Simulation summary

KMgUBr6 [P-31c]
functional: HSE06
calculated E$_{gap}$: 3.06 eV

As3 Ca3 Pt2 [Cmcm, No. 63]
functional: r2SCAN
calculated E$_{gap}$: 0.00 eV

Cl6 Co1 Cs1 Sc1 [C2, No. 5]
functional: HSE06
calculated E$_{gap}$: 4.48 eV

Eu1 Hg1 Sn1 [P6$_3$mc, No. 186]
functional: HSE06
calculated E$_{gap}$: 0.00 eV

Lu5 O1 Sn3 [P6$_3$/mcm, No. 193]
functional: r2SCAN
calculated E$_{gap}$: 0.00 eV

Ba1 Cl6 Cr1 Na1 [P312, No. 149]
functional: HSE06
calculated E$_{gap}$: 4.19 eV

Cd1 F6 K2 Pb1 [P2$_1$/c, No. 14]
functional: r2SCAN
calculated E$_{gap}$: 4.41 eV

Au3 Ga1 La2 [Pmm2, No. 25]
functional: r2SCAN
calculated E$_{gap}$: 0.00 eV

Ge1 Nb3 S6 [P6$_3$22, No. 182]
functional: r2SCAN
calculated E$_{gap}$: 0.00 eV

Na3UO4 [I4/mmm]
functional: r2SCAN+U
calculated E$_{gap}$: 2.39 eV

kyanite (Al$_2$SiO$_5$)
functional: HSE06
calculated E$_{gap}$: 7.70 eV
lab value: band gap = 9.4 eV (kyanite, 300 K, normal-incidence specular reflectance)

Ru1 V6 W1 [Amm2, No. 38]
functional: r2SCAN
calculated E$_{gap}$: 0.00 eV

Ca1 F6 Pd1 [R$\bar{3}$m, No. 166]
functional: r2SCAN
calculated E$_{gap}$: 2.38 eV

Mg1 Mn1 O2 [P2$_1$/m, No. 11]
functional: HSE06
calculated E$_{gap}$: 3.69 eV

thortveitite-type Cd$_2$As$_2$O$_7$
functional: HSE06
calculated E$_{gap}$: 3.69 eV

K1 N3 U1 Zn1 [P2$_1$/m, No. 11]
functional: HSE06
calculated E$_{gap}$: 2.34 eV